DFT results

rock-salt PbTe in Fm-3m, (210) surface
functional: r2SCAN meta-GGA
surface energy: 0.29 J/m2

iridium monoboride (IrB) in P63/mmc, (10-12) surface plane
functional: DFT (PBE)
surface energy: 1.88 J/m2

Sr2Ir in P-3m1, (0001) surface
functional: DFT (PBE)
surface energy: 0.13 J/m2

orthorhombic SrSnO3 in Pnma, (012) surface
functional: r2SCAN meta-GGA
surface energy: 1.51 J/m2